Q: What does ωB97M-V/C-PCM//B3LYP-D4 give for the aqueous cleavage of the Sc-N bond of ScF2(H2O)-NHSc(OH)2(H2O) (a cluster model of ScN) by H3PO4 (3 further explicit waters, etchant at 1 mol/L, an alternative to the lowest path found, a path on which the metal first binds the new group) (remark: this method missed its lab check; the metal has fewer neighbors than in many solids, so may react far more easily than its film; the metal may hold too few waters; ωB97M-V's barriers on metals are below measured ones; forms with a further bridge, which can be much lower, were left out)?
A: The Gibbs energy barrier at 25 °C (largest rise from the reactants or any minimum reached first) is 64.2 kJ/mol.

Q: What does LC-ωPBE-D3(BJ)/SMD//B3LYP-D4 give for solution-phase oxidation of the Ge-Ge linkage of Ge(OH)3-GeH3 (a molecular cluster representing germanium) by H2O2 together with HCl in water (3 extra explicit water molecules, etchant 1 M with components pre-complexed, non-lowest alternative, multi-step oxidation) (remark: this method missed its lab check; ωB97M-V's barriers for Ge and SiGe are far above those from measured etch rates)?
A: The Gibbs energy barrier at 25 °C (largest rise from the reactants or any minimum reached first) is 136.1 kJ/mol.

Q: What does PBE0-D3(BJ)/SMD//B3LYP-D4 give for Si-N bond breaking by acid hydrolysis (H3O⁺, aqueous) in the SiF3-NHBH2 cluster model of SiBN (3 additional explicit water molecules, 1 M etchant, associative mechanism) (remark: this method missed its lab check; probably too high, as the hydronium must stay beside the bond; ωB97M-V's Si-N barriers are far below those from measured etch rates)?
A: The Gibbs energy barrier at 25 °C (largest rise from the reactants or any minimum reached first) is 96.5 kJ/mol and the log10 of the Eyring rate per bond in s⁻¹ (25 °C, 1 mol/L of etchant) is -4.1.

Q: What does LC-ωPBE-D3(BJ)/SMD//B3LYP-D4 give for the aqueous cleavage of the Si-O bond of Si-OH at a corner of the cage Si4O6, whose other corners bear H (a cluster model of SiO2) by OH⁻ (3 additional explicit water molecules, 1 M etchant, associative mechanism) (remark: this method missed its lab check)?
A: The Gibbs energy barrier at 25 °C (largest rise from the reactants or any minimum reached first) is 62.6 kJ/mol and the log10 of the Eyring rate per bond in s⁻¹ (25 °C, 1 mol/L of etchant) is 1.8.